| compound | symmetry | case | method | remark | result | measured |
|---|---|---|---|---|---|---|
| Yb₂NiPdSb₂ (ytterbium nickel palladium antimonide) | P-4m2 | - | SevenNet-l3i5 (machine-learned potential) | - | volume 23.1 Å³/atom | - |
| Mg2Cu3Si | R-3m | - | PET-OMat-S (machine-learned potential) | without LO-TO splitting | top optical phonon 374 cm-1 | - |
| In3Sc2N5 | C2/m | +3% uniaxial strain along [001], other dimensions held | PBEsol | - | hole mass (harmonic mean over directions) 0.451 m_e; energy relative to the unstrained cell 11.69 meV/atom; uniaxial stress, positive in tension 10.52 GPa | - |
| C54 titanium disilicide | - | - | PBEsol+DMFT | - | largest lasting moment of a d shell in the paramagnet 0.075 μB; largest instantaneous moment of a d shell 1.637 μB; mass enhancement of the quasiparticles 1.095 | - |
| Mn₂LaSiN | Cmcm | uniaxial [100] strain of -1.5% | r2SCAN | - | volume 15.9 Å³/atom | - |
| RbSrRhF6 | F-43m | - | PET-MAD-S 1.6 (machine-learned potential) | - | volume 14.6 Å³/atom | - |
| LiHfIrSi (lithium hafnium iridium silicide) | F-43m | - | TPSS | - | mean electron mass 0.49 m_e | - |
| Sc4RhCu2In | R-3m | at 8 GPa | r2SCAN | - | density of states within about 0.2 eV of the Fermi level 0.578 states/eV per atom | - |
| Ta3Ga4 | Immm | - | r²SCAN+rVV10 | - | density of states within about 0.2 eV of the Fermi level 0.451 states/eV per atom | - |
| C7H5NS5 | P-1 | -1.5% uniaxial strain along [100], other dimensions held | HISS | - | calculated band gap 1.90 eV | - |
| lead telluride | P6₃/mmc | - | PBEsol | - | hole mass (harmonic mean over directions) 0.193 m_e | PbTe (halite, Fm-3m): hole mass = 0.14 m_e (density-of-states) |
| intermetallic RhPt₃ | P4/nmm | - | PBEsol | - | density of states within about 0.2 eV of the Fermi level 1.667 states/eV per atom | - |
| FrCrF6 | R-3m | spins ferromagnetic | vdW-DF2 | doubtful: it includes the strain energy of another functional's geometry | energy of formation -2.68 eV/atom | - |
| chalcopyrite copper aluminum ditelluride | - | uniaxial [100] strain of -0.8% | PET-OMat-S (machine-learned potential) | - | energy relative to the unstrained cell 0.202 meV/atom; uniaxial stress, positive in tension -0.283 GPa | - |
| Co3Cu3Sn2 | Pmmm | +2% uniaxial strain along [010] | MACE-MPA-0 (machine-learned potential) | - | volume 13.6 Å³/atom | - |
| FeCo5Al4 | P4/mmm | - | PET-OMat-S (machine-learned potential) | without LO-TO splitting | top optical phonon 392 cm-1 | - |